Computed values

r2SCAN gives ZnSnP2 (Pna21) a volume of 22.6 Å3/atom.
r²SCAN+rVV10 predicts that the (211) surface of Sn4PoSe3 (Pm-3m) (remark: perhaps lowered by a distortion) has an E_surf of 0.28 J m-2.